First-principles data

## CoCu3 [Cmmm, no. 65]
MACE-MPA-0 (machine-learned potential) results
formation energy: 0.12 eV/atom